DFT results

| Compound | Space group | System | Functional | Remark | Result |
|---|---|---|---|---|---|
| Al4GaAs4Sb | Imm2, no. 44 | - | HSE06 | - | a 4.083 Å; unit-cell edge length b 4.083 Å; unit-cell parameter c 28.81 Å; calculated density 4.143 g cm⁻³; average nearest-neighbor distance 2.485 Å; shortest As–X distance (X in the first shell) 2.469 Å |
| CoTa | Pnma, no. 62 | - | HSE06 | - | average volume per atom 14.0 A^3/atom |
| C2N2S2Se | Pnma, no. 62 | biaxially strained by +1.2% in the (001) plane | HISS | - | theoretical minimum direct band gap 3.977 eV; orientationally averaged effective hole mass (harmonic average) 2.088 mₑ |
| Fe2AgSbTe4 | I-42m, no. 121 | - | PBEsol | not the ground state; without LO-TO splitting | highest Γ-point phonon frequency 223 1/cm |
| PtCo4Fe5 | P4/mmm, no. 123 | +2.4% axial strain in the [001] direction | LDA | - | theoretical band-gap energy 0.00 eV |
| Ca2Ir2Al7Cd | P2/m | on the lattice of Ba2Ir2Al7Cd | r²SCAN | - | DOS within ~0.4 eV of E_F 0.356 states/eV per atom |
| MnPd8 | I4/mmm, no. 139 | antiferromagnetic order between adjacent (110) planes | HSE06 | - | total magnetic moment per atom 0.00 μB/atom |
| Si5CSn4 | R3m | -0.5% biaxial strain in the (11-20) plane | GFN1-xTB (tight binding) | - | strain energy 0.156 meV atom⁻¹; average in-plane stress (tensile positive) -0.342 GPa |
| YBaAs | I4/mmm, no. 139 | - | GAM | - | ΔE_f -0.51 eV per atom |
| GeCl3 | R-3, no. 148 | pressurized to 2 GPa | evGW0@r2SCAN | - | lowest photon energy hν with α ≥ 10 μm⁻¹ 6.845 eV; optical constant k at λ = 589 nm 0.000 |
| ZnNiMn2C | P4/mmm, no. 123 | - | PET-OMat-S (machine-learned potential) | - | ΔE_f -0.10 eV per atom |
| cesium hexafluoroosmate(V) | R-3m, no. 166 | - | r²SCAN | - | calculated density 4.935 g cm⁻³; average nearest-neighbor distance 2.049 Å; a 7.995 Å; unit-cell parameter c 7.972 Å |